DFT results

Crystal  Space group  Case  Theory  Remark  Result
In3Se4  R-3m  -  r2SCAN  -  phonon energy at which the cumulative resistivity at 77 K reaches 50% of its total 6.0 meV
orthorhombic yttrium aluminum titanium oxide YAlTiO5  No. 55  at 600 kelvin  r2SCAN  -  phonon thermal conductivity 4.0 W/(m K); k_L (no isotope scattering) 4.0 W/(m K); lattice thermal conductivity including grain-boundary scattering (100 nm grains) 3.4 W/(m K); lattice thermal diffusivity 1.1 mm²/s; heat capacity at constant volume (C_v) 3.45 MJ/(m³ K); specific-heat-weighted anharmonic phonon linewidth in percent of frequency 3.6
tetragonal copper hafnium sulfide Cu4HfS4  No. 121  -  r2SCAN  -  elastic stiffness constant C11 131 GPa; elastic stiffness constant C12 51.6 GPa; elastic stiffness constant C13 61.7 GPa; elastic stiffness constant C33 111 GPa; elastic stiffness constant C44 35.5 GPa; elastic stiffness constant C66 47.7 GPa
monoclinic barium platinum sulfide BaPt2S4  No. 11  at 300 kelvin  r2SCAN  -  median free path of the heat carriers 28 nm; median velocity of the phonons responsible for heat conduction 1.8 km/s; median lifetime of heat-carrying phonons 15 ps
tetragonal calcium nitride CaN2  No. 139  -  r2SCAN  -  Ca RMS displacement per axis at 0 K 0.051 Å; N RMS displacement per axis at 0 K 0.066 Å
monoclinic gallium tin sulfide Ga4SnS7  No. 7  -  r2SCAN  -  Ga RMS displacement per axis at 0 K 0.045 Å; Sn RMS displacement per axis at 0 K 0.048 Å; S RMS displacement per axis at 0 K 0.055 Å
monoclinic copper platinum sulfide CuPt2S4  No. 10  -  r2SCAN  -  Cu RMS displacement per axis at 298 K 0.109 Å; Pt RMS displacement per axis at 298 K 0.065 Å; S RMS displacement per axis at 298 K 0.075 Å
LiY2Ti2O5S2  Immm  -  r2SCAN  -  rms displacement u_rms of S along [100] at T = 298 K 0.080 Å; root-mean-square displacement of sulfur atoms along b at 298 K 0.081 Å; rms vibrational amplitude of sulfur in the c direction at 298 K 0.071 Å
cubic TiSiO4  No. 216  p-type transport  HSE06 with spin–orbit coupling  -  Seebeck coefficient α for a doping density of 1e+18/cm³ at 300 K 758 μV/K; Seebeck coefficient α for a doping density of 1e+19/cm³ at 300 K 559 μV/K; Seebeck coefficient α for a doping density of 1e+20/cm³ at 300 K 361 μV/K; Seebeck coefficient α for a doping density of 1e+21/cm³ at 300 K 163 μV/K
tetragonal AgIn3P2Se2  No. 115  at 300 kelvin  r2SCAN+rVV10  -  phonon thermal conductivity 1.6 W/(m K); k_L (no isotope scattering) 1.6 W/(m K); lattice thermal conductivity including grain-boundary scattering (100 nm grains) 1.3 W/(m K); lattice thermal diffusivity 1.1 mm²/s; heat capacity at constant volume (C_v) 1.46 MJ/(m³ K); specific-heat-weighted anharmonic phonon linewidth in percent of frequency 4.4
rhombohedral Ba2CuO2Br  No. 166  -  r2SCAN+rVV10 and r2SCAN  -  electron–LO-phonon coupling constant α_e 3.30; polaronic binding energy of a conduction electron 106 meV; electron polaron mass 2.1 m_0; average longitudinal optical (LO) phonon energy 31 meV
AlB2-type VB2  No. 191  -  r2SCAN  -  rms vibrational amplitude of vanadium in the c direction at 298 K 0.048 Å; u_rms of V perpendicular to c at 298 K 0.049 Å; rms vibrational amplitude of boron in the c direction at 298 K 0.063 Å; u_rms of B perpendicular to c at 298 K 0.053 Å
Zn2VN3  Cmc21  at 300 K  r2SCAN  -  lattice thermal conductivity κ_L of an individual 100 nm crystallite along the a axis 8.5 W/(m K); intragrain lattice thermal conductivity along b for a grain size of 100 nm 8.8 W/(m K); κ_L ∥ c (within one 100 nm grain) 10 W/(m K)
monoclinic magnesium cobalt niobium oxide Mg2CoNb2O8  No. 15  -  r2SCAN+U  -  average on-site harmonic force constant for magnesium 182 N/m; average on-site harmonic force constant for cobalt 151 N/m; average on-site harmonic force constant for niobium 540 N/m; average on-site harmonic force constant for oxygen 222 N/m
monoclinic strontium zirconium tin oxide Sr2ZrSnO6  No. 14  -  HSE06  -  ion-clamped dielectric constant 3.84; refr. index 1.96; optical anisotropy Δn 0.008; below-gap reflectance 0.105; optical polarizability 15.8 Å³ per formula unit
CuRhSnS4  Imma  electrons  HSE06 with spin–orbit coupling  -  Seebeck coefficient α for a doping density of 1e+18/cm³ at 300 K -384 μV/K; Seebeck coefficient α for a doping density of 1e+19/cm³ at 300 K -199 μV/K; Seebeck coefficient α for a doping density of 1e+20/cm³ at 300 K -108 μV/K; Seebeck coefficient α for a doping density of 1e+21/cm³ at 300 K -54 μV/K
chalcopyrite ZnSiAs2  No. 122  free carriers (electrons)  HSE06 with spin–orbit coupling  -  (PF/τ)_max (300 K) 15 ×10¹⁰ W/(m K² s); (PF/τ)_max (600 K) 54 ×10¹⁰ W/(m K² s); (PF/τ)_max (900 K) 100 ×10¹⁰ W/(m K² s)
SrGe4O9  P321  -  r2SCAN  -  ordinary refractive index 1.792; refractive index n_c (E ∥ c) 1.790
MoSi2-type Zr2Pd  I4/mmm  -  r2SCAN  -  vibrational Helmholtz energy A_vib at 50 K 24 meV per atom; vibrational Helmholtz energy A_vib at 100 K 19 meV per atom; vibrational Helmholtz energy A_vib at 200 K -5 meV per atom; vibrational Helmholtz energy A_vib at 298 K -40 meV per atom; vibrational Helmholtz energy A_vib at 600 K -192 meV per atom; vibrational Helmholtz energy A_vib at 1000 K -453 meV per atom
Ca2SeS  R-3m  at 600 K  r2SCAN  -  lattice thermal conductivity κ_L of an individual 100 nm crystallite along the a axis 3.7 W/(m K); intragrain lattice thermal conductivity along b for a grain size of 100 nm 3.7 W/(m K); κ_L ∥ c (within one 100 nm grain) 3.4 W/(m K)
Hg2CdSeS2  Cmc21  holes  r2SCAN with spin–orbit coupling  The undoped crystal's own electrons and holes change the coefficient by 10 μV/K or more up to 10¹⁹ per cm³ at 600 K and up to 10²⁰ at 900 K, and the second set's often at heavier doping and lower temperature too. Those values, of which some even have their sign reversed, hang on the gap, and on giving electrons and holes the same relaxation time. r2SCAN usually makes a gap too narrow. HSE06 gives these bands a gap of 0.79 eV  Seebeck coefficient α for a doping density of 1e+18/cm³ at 600 K -117 μV/K; Seebeck coefficient α for a doping density of 1e+19/cm³ at 600 K 389 μV/K; Seebeck coefficient α for a doping density of 1e+20/cm³ at 600 K 265 μV/K; Seebeck coefficient α for a doping density of 1e+21/cm³ at 600 K 107 μV/K
pyroxene CaZnGe2O6  -  at 300 kelvin  r2SCAN  -  median free path of the heat carriers 23 nm; median velocity of the phonons responsible for heat conduction 3.1 km/s; median lifetime of heat-carrying phonons 6.7 ps
tetragonal barium strontium titanium oxide BaSrTiO4  No. 107  free carriers (electrons)  HSE06 with spin–orbit coupling  -  Seebeck coefficient α for a doping density of 1e+18/cm³ at 600 K -600 μV/K; Seebeck coefficient α for a doping density of 1e+19/cm³ at 600 K -402 μV/K; Seebeck coefficient α for a doping density of 1e+20/cm³ at 600 K -204 μV/K; Seebeck coefficient α for a doping density of 1e+21/cm³ at 600 K -40 μV/K
Ag2MgF8  P21/c  -  r2SCAN  -  rms displacement u_rms of F along [100] at T = 298 K 0.129 Å; root-mean-square displacement of fluorine atoms along b at 298 K 0.152 Å; rms vibrational amplitude of fluorine in the c direction at 298 K 0.125 Å